optB86b-vdW predicts that 4-layer GaS with AbbA CaaC AccA CbbC stacking (sites lettered from the bottom, anions in capitals) (remark: not checked against measurements) has a V_2 − V_1 (mean electrostatic potential at each layer's atoms, layers numbered from the bottom) of 21.7 mV, a V_3 − V_2 (mean electrostatic potential at each layer's atoms, layers numbered from the bottom) of 0.0 mV and a V_4 − V_3 (mean electrostatic potential at each layer's atoms, layers numbered from the bottom) of -21.7 mV.